{"formula": "amorphous InGaZnO4", "case": "O atom (bonded to 1 In, 2 Ga and 1 Zn; to 2 Ga and 1 Zn without the defect; 3.69 Å from the defect) at interstitial H (charge -1; as H on metal; nearest metals In at 1.7 Å, Ga at 1.9 Å, Ga at 2.9 Å, In at 3.4 Å and In at 3.5 Å)", "xc": "LAK on r²SCAN geometries", "remark": "such values missed their lab check; a learned potential made the glass; usually not the lowest form at this charge", "NQCC C_Q for ¹⁷O [MHz]": 1.33}
{"formula": "Br in place of one Ru atom 4.4 Å below the Ru(10-11) surface", "xc": "rev-vdW-DF2", "remark": "this method missed its lab check on pure metals", "substitution energy ΔE_sub (Br source: HBr gas minus 0.5 H2, Ru sink: solid Ru) [eV]": 4.13}
{"formula": "an extra In atom in fluorosilicate glass (SiOF) with 7% F", "case": "charge +1, mean over cells", "xc": "DFT (r2SCAN)", "remark": "not checked against measurements; the glass is a bond-switching model", "barrier for 10 Å migration out of its deepest site [eV]": 1.10}
{"formula": "the reaction CH* → C* + H* on Co/Si-terminated CoSi(100)", "xc": "rev-vdW-DF2", "remark": "this method missed its lab check", "intrinsic activation energy of the surface step, from the adsorbed reactant [eV]": 1.85}
{"formula": "SiO2 (amorphous, 4.1 surface OH per nm²)", "case": "C atom (bonded to 3 H and N; one of 2 alike) of intact adsorbed 1,3-dimethylimidazol-2-ylidene, adsorbed at a surface density of 0.69 × 10¹⁴ per cm²", "xc": "HSE06 ΔSCF on r²SCAN+rVV10 geometries", "remark": "its lab check passed, but had no case like this; one small patch, and a learned potential made the glass; the surface is metastable, as it has a lower form; at best metastable, as a reacted form is lower", "binding energy Eb of the carbon 1s level with respect to the vacuum level of the surface without adsorbates (calibrated to one measured line) [eV]": 292.27}
{"formula": "antipolar o-ZrO2 (Pbca) with 18.8% Fe cation substitution compensated by 4.69% vacancies on the O sublattice", "case": "zero stress, one Zr26Fe6O61 special quasirandom structure (SQS)", "xc": "HSE06 on r²SCAN+rVV10 geometries", "remark": "not checked against measurements", "energy relative to the polar o-phase (Pca2_1) [meV per formula unit]": -4.4}
{"formula": "L12 ScAl3", "case": "Sc-site Ru", "xc": "DFT (r2SCAN)", "remark": "not checked against measurements", "lowest eigenvalue of the elastic dipole tensor (positive for lattice expansion) [eV]": -5.3, "middle principal value of the elastic dipole tensor Pij (positive = expands the crystal) [eV]": -5.3, "P1 (elastic dipole principal values ordered P1 ≥ P2 ≥ P3, positive for dilatation of the crystal) [eV]": -1.9}
{"formula": "aqueous cleavage of the Si-O bond of Si(CH=CH2)(OH)2-OSiH3 (a cluster model of a low-k film or a silane's monolayer) by water", "case": "pure water, 3 explicit water molecules added, via the associative pathway", "xc": "r²SCAN-D4/SMD//B3LYP-D4", "remark": "this method missed its lab check", "complexation free energy at 25 °C (reactant complex minus separated reactants) [kJ mol⁻¹]": 6.3, "G(adduct intermediate) − G(separated reactants) at 25 °C [kJ mol⁻¹]": 84.5, "relative Gibbs energy of the post-reaction complex (25 °C, separated reactants as zero) [kJ mol⁻¹]": 17.8}
{"formula": "adsorbate-free In2O3(111) (bixbyite)", "case": "reaction In* + 3 HCl(g) + PEt3(g) → In vacancy holding 3 H + InCl3(PEt3)(g) at a top In atom (originally bonded to 5 O), lateral cell area of 1.78 nm²", "xc": "r²SCAN+rVV10", "remark": "not checked against measurements; the last uptake includes an O atom's return to its site", "net reaction energy per atom removed [eV]": -3.06}
{"formula": "alpha-GaN", "case": "Ga-site K, N↑ − N↓ equivalent to 1 μB at q = +1 and 2 μB at q = 0", "xc": "DD-r²SCAN", "remark": "the spin is unsure; may be a broken-symmetry spin state", "charge-state transition level (+/0) referenced to the VBM [eV]": 1.04, "charge-state transition level (+/0) under the CBM [eV]": 2.65}
{"formula": "the gas-phase dissociation ZnMe(OtBu) → ZnMe + OtBu", "xc": "ωB97M-V//ωB97X-D3(BJ)", "remark": "not checked against measurements", "bond dissociation energy at 0 K [eV]": 3.83}
{"formula": "a-Al2O3 with an OH site density of 7.2 sites/nm²", "case": "(diethylamino)trimethylsilane adsorbed, lateral cell area: 1.11 nm²", "xc": "transition-state theory on r²SCAN+rVV10", "remark": "not checked against measurements; one patch of a glass that a learned potential made; the slab has a lower form", "Arrhenius activation energy of molecular desorption at 250 °C [eV]": 1.00, "lg(A/s⁻¹) for desorption of the undissociated molecule, T = 250 °C": 18.9, "base-10 logarithm of the rate constant for desorption of the intact molecule in s⁻¹ at 150 °C": 7.0, "base-10 logarithm of the rate constant for desorption of the intact molecule in s⁻¹ at 250 °C": 9.3, "base-10 logarithm of the rate constant for desorption of the intact molecule in s⁻¹ at 350 °C": 10.8, "base-10 logarithm of the rate constant for desorption of the intact molecule in s⁻¹ at 450 °C": 11.9}
{"formula": "tetragonal (P42/nmc) Hf0.5Zr0.5O2 with Gd on 6.25% of the cation sites and compensating vacancies on 1.56% of the O sites", "case": "clamped to the polar phase's (111) plane at +2% biaxial strain, in its own lowest orientation, one quasi-random Hf15Zr15Gd2O63 cell", "xc": "r²SCAN+rVV10", "remark": "the tetragonal cell is distorted, and is tetragonal only on average", "CN_eff(O)": 3.3, "mean bond length around O [Å]": 2.146}
{"formula": "yttrium-doped wurtzite Ga0.75Sc0.25N (8.33% of cation sites)", "case": "zero stress, one Ga32Sc12Y4N48 special quasirandom structure (SQS)", "xc": "DFT (LDA)", "remark": "not checked against measurements", "cell parameter a [Å]": 3.298, "unit-cell dimension along the c axis [Å]": 5.147}
{"formula": "In2O3 (cubic, Ia-3) with 6.25% Ga occupancy of the In sublattice (1.9×10²¹ cm⁻³)", "case": "charge-neutral periodic doping, site bonded to 6 oxygen atoms, cell fixed to the undoped r2SCAN lattice, dopant site symmetry -3, no spin-orbit interaction", "xc": "HSE06 on r²SCAN geometries", "remark": "not checked against measurements; another form is close in energy, and other methods may prefer it", "number of itinerant carriers in the host bands per dopant": 0.00, "calculated bandgap from the top of the filled bands to the bottom of the empty bands in the doped cell, on the sampled k-mesh [eV]": 2.525}
{"formula": "[SiF3(OH)(H2O)](aq)", "case": "five-coordinate TBP, S = 0", "xc": "ωB97M-V/SMD//B3LYP-D4 with no outer waters", "intrinsic atomic orbital partial charge on silicon [e]": 2.07, "average F ligand charge (IAO) [e]": -0.60, "q_IAO(OH ligand) [e]": -0.48, "net charge on the water ligand from IAO population analysis [e]": 0.20, "IAO charge on the most positive H [e]": 0.447}
{"formula": "ordered Ge0.25Si0.75", "sg": "P-4m2, no. 115", "case": "O interstitial, ordered alloy, chemical potentials referenced to the elemental phases", "xc": "hybrid DFT (HSE06)", "remark": "a lower state may be missing; not checked against measurements", "formation energy with the Fermi level at midgap [eV]": -2.66, "energetically most favorable charge state, Fermi level halfway between VBM and CBM [e]": 0.00, "formation energy (charge 0, Fermi level at VBM) [eV]": -2.66}
{"formula": "gaseous Si(vinyl)F", "case": "name: fluoro(vinyl)silicon", "xc": "binary-encounter-Bethe (BEB) theory on Hartree-Fock orbitals with an ωB97M-V threshold", "remark": "not checked against measurements", "maximum total electron ionization cross section σ_max [Å²]": 8.68, "electron energy at the ionization cross section maximum [eV]": 74}
{"formula": "a Ga dangling bond (backed by three N) near the interface of SiO2 on the polar faces of Al0.25Ga0.75N", "case": "0.5 Å into the Al0.25Ga0.75N from interface 1, the metal face, (0001), of Al0.25Ga0.75N against SiO2", "xc": "DFT (r2SCAN)", "remark": "one site in one model; the same calculation in HSE06 failed its lab check on Si and SiC", "(+1/0) charge transition level above the VBM of Al0.25Ga0.75N [eV]": 2.45}
{"formula": "IrLaP", "sg": "I4_1md, no. 109", "case": "DFT-r2SCAN optimised crystal structure", "xc": "PBEsol + Boltzmann transport with a constant mean free path", "remark": "not checked against measurements", "Δρ⊥/ρ0 (orbital, averaged over three axes, Bλ = 100 T·nm) [%]": 2.0, "Δρ⊥/ρ0 (orbital, averaged over three axes, Bλ = 1000 T·nm) [%]": 49, "orbital magnetoresistance with field parallel to current (average of three axes, B times mean free path = 100 T nm) [%]": 0.55, "orbital magnetoresistance with field parallel to current (average of three axes, B times mean free path = 1000 T nm) [%]": 11}
{"formula": "monoclinic HfO2", "sg": "P2_1/c, no. 14", "case": "Co interstitial, N↑ − N↓ equivalent to 1 μB at q = -2 and 0 μB at q = -3", "xc": "hybrid DFT (HSE06)", "remark": "one charge is never the lowest (negative U); may be a broken-symmetry spin state; such energies were too low in their lab check", "vertical electron photoionization energy of the defect in charge state -3 [eV]": 1.14}
{"formula": "amorphous In-Ga oxide (In:Ga = 1:1)", "case": "In atom (bonded to 6 O; 3.47 Å from the defect) at interstitial H (charge -1; as H on metal; nearest metals In at 1.8 Å, Ga at 2.3 Å, Ga at 2.9 Å, In at 3.0 Å and Ga at 3.2 Å)", "xc": "HSE06 on r²SCAN geometries", "remark": "such values missed their lab check, which had only other elements; a learned potential made the glass; usually not the lowest form at this charge", "¹¹⁵In quadrupolar coupling constant C_Q [MHz]": -208}
{"formula": "rutile TiO2 with 3 Ga substituting for Ti and 1 Ga interstitial per 16 formula units", "case": "space group P1, lowest-energy configuration sampled, fully relaxed at zero pressure, a ≤ b in the parent rutile frame", "xc": "DFT (PBEsol)", "remark": "not checked against measurements; the rutile cell can't hold a distortion that may lower it", "lattice parameter along the a axis [Å]": 4.616, "b [Å]": 4.711, "length of lattice vector c [Å]": 2.934, "Vf.u. [Å³]": 31.89, "largest deviation of α, β or γ from 90° [deg]": 1.0}
{"formula": "a-Si4O5N2", "case": "reaction Si-O + H2O → Si-OH + H-O of one molecule with one Si-O bond, mean of representative bonds, n = 3", "xc": "PBE0-D3(BJ) on r²SCAN+rVV10 geometries", "remark": "barely checked against measurements; a learned potential made the glass; probably about 0.2 eV too low, to judge by coupled cluster on molecules; at some sites the attacked bond doesn't fully break; at some sites a higher saddle may lie on the way", "saddle-point energy (isolated molecule + pristine glass taken as zero) [eV]": 1.67, "transition-state energy above the molecule's lowest state beside the bond [eV]": 1.99}
{"formula": "Si(100)-(2×1):Cl with Cl–Si–Si–Cl dimers", "case": "surface Si atom (bonded to Cl and 2 Si, and to Cl of the adsorbate; 1.6 Å below the adsorbate-free surface's top heavy atom) beside reacted Cl2 (split into 2 × Cl (on Si)), adsorbed at a surface density of 0.85 × 10¹⁴ per cm²", "xc": "r²SCAN on r²SCAN+rVV10 geometries", "remark": "other products may be lower", "net Bader charge of the silicon atom in the ground state [e]": 1.33, "Q_Bader of Si (final state, incl. core-hole charge) [e]": 0.41}
{"formula": "SiClI2_ads → SiI2_ads + Cl_ads step on the Ru/Si-terminated surface of CsCl-type RuSi(110)", "xc": "rev-vdW-DF2", "remark": "this method missed its lab check; the saddle is mainly another motion than the bond's breaking", "intrinsic activation energy of the surface step, from the adsorbed reactant [eV]": 1.09}
{"formula": "gaseous SiFCl3⁺", "case": "doublet, cation of: trichlorofluorosilane", "xc": "ωB97X-D3(BJ)", "minimum stockholder (Hirshfeld) spin population at an individual Cl atom": 0.00, "maximum Hirshfeld spin population on a single Cl atom": 0.50}
{"formula": "BiPbPd2", "sg": "Cmc2_1, no. 36", "case": "r2SCAN-relaxed structure, b < a < c", "xc": "DFT (r2SCAN)", "specific Sharvin conductance, (111) plane [×10¹⁵ S/m²]": 0.388}
{"formula": "a-TiSi2O6", "case": "reaction Ti-O + H2O → Ti-OH + H-O of one molecule with one Ti-O bond, at a representative 1.81 Å Ti–O bond, with the attacked Ti coordinated by 4 O, and the leaving O by 1 Si and 1 Ti at 155° to that bond", "xc": "r²SCAN+rVV10", "remark": "not checked against measurements; a learned potential made the glass; other bonds change too; the search is unsure in glasses with a metal", "pre-reactive complex energy relative to the separated reactants (free molecule and empty glass) [eV]": -0.55}
{"formula": "CH3C(C)N* dissociation to CH3CC* + N* on the NiAl(110) surface exposing both Al and Ni", "xc": "rev-vdW-DF2", "remark": "not checked against measurements", "surface reaction energy ΔE, each adsorbate in its own cell [eV]": 0.04}
{"formula": "isolated system of one neutral nickel atom and one neutral rubidium atom", "case": "lowest electronic state found, unrestricted calculation", "xc": "scalar-relativistic r²SCAN", "⟨S^2⟩ at 0.6 Å separation": 0.82, "⟨S^2⟩ at 0.7 Å separation": 0.78, "⟨S^2⟩ at 0.8 Å separation": 0.76, "⟨S^2⟩ at 0.9 Å separation": 0.75, "⟨S^2⟩ at 1 Å separation": 0.75, "⟨S^2⟩ at 1.1 Å separation": 0.75}
{"formula": "gaseous Ta(OEt)4", "case": "name: tetraethoxotantalum", "xc": "ωB97X-D3(BJ)", "Hirshfeld charge on Ta [e]": 0.70, "least positive Hirshfeld charge on one ethoxo ligand [e]": -0.19, "most positive Hirshfeld charge on one ethoxo ligand [e]": -0.17, "net Hirshfeld spin population at the Ta site": 0.83, "Hirshfeld spin population on each ethoxo ligand": 0.04}